Compound & Case & Functional & a$_{iso}$(¹⁴N) [MHz] & ¹⁴N anisotropic hyperfine constant b (A∥ = a + 2b) [MHz] & Spin-up minus spin-down electron count in the atom's Voronoi cell [electrons] \\
\hline
AlN & Mg$_\text{Al}$–Hf$_\text{Al}$, charge -1, spin 1/2, about Cs symmetry, nucleus: N with 4 Al at 1.87 to 1.90 Å, 3.55 Å from the atom with the most spin & PBEsol on HSE06 geometries & 27.5 & 1.19 & 0.041 \\